DFT results

Zn_{Al} (12-fold site) in La3Al11 in No. 12 (1 out of 22) was studied in DFT-LDA (remark: doubtful: it includes the strain energy of another functional's geometry), where its ΔE_sub equals 0.1 eV.

In_{Sn} in Pb3SnS4 in No. 123 (1 out of 4) was studied in r2SCAN meta-GGA, where its ΔE_sub equals 0.0 eV.

Within DFT (PBEsol), Sn_{Al} in alpha-YAl3 (1 out of 18) is found to have a ΔE_sub of 0.0 eV.

Fe_{Zn} (site 1 of 3) in ordered Mg0.25Zn0.75O in No. 156 (1 out of 12) was studied in DFT (PBE), where its ΔE_sub equals 1.3 eV.

Within DFT (PBEsol), Sn_{Bi} (site 1 of 2) in Bi2FeAlO6 in No. 146 (1 out of 8) is found to have a ΔE_sub of 0.1 eV.

Pb_{Ba} (site 1 of 2) in Ba3HfTi2O9 in No. 25 (1 out of 6) was studied in vdW-DF (remark: doubtful: it includes the strain energy of another functional's geometry), where its ΔE_sub equals 4.5 eV.

N substituting for O (site 4 of 4) in KLaTi2O6 in Pmm2 (1 in 24) was studied in MACE-MPA-0 (machine-learned potential), where its ΔE_sub equals 4.7 eV.

F_{O} (next to 3 Mg and 1 Zn) in ordered Mg0.5Zn0.5O in No. 156 (1 out of 18) was studied in DFT (PBE), where its ΔE_sub equals 0.3 eV.

Sr substituting for Y in La3Y in P63/mmc (1 in 6) was studied in WC (remark: doubtful: it includes the strain energy of another functional's geometry), where its ΔE_sub equals 0.3 eV.

Al_{Ge} in phenacite-type Ge3N4 (1 out of 12) was studied in DFT (PBE), where its ΔE_sub equals -1.3 eV.

Within DFT (PBEsol), Au_{Ni} in NiO in No. 166 (1 out of 14) is found to have a ΔE_sub of 3.1 eV.

P_{O} (site 2 of 7) in ScInSiGeO7 in No. 1 (1 out of 21) was studied in SevenNet-0 (machine-learned potential), where its ΔE_sub equals 4.7 eV.

Within TPSS, P_{Sn} in SrAlSnH in No. 156 (1 out of 9) (remark: doubtful: it includes the strain energy of another functional's geometry) is found to have a ΔE_sub of -0.5 eV.

Cu_{Zn} in ordered Mg0.5Zn0.5Se in No. 156 (1 out of 9) was studied in PET-OMat-S (machine-learned potential), where its ΔE_sub equals 1.3 eV.

S substituting for N in CrN in I4/mmm (1 in 16) was studied in MACE-MPA-0 (machine-learned potential), where its ΔE_sub equals 0.9 eV.

Within MACE-MPA-0+D3(BJ) (machine-learned potential), Al_{Zn} in rutile ZnF2 in No. 136 (1 out of 8) is found to have a ΔE_sub of -3.5 eV.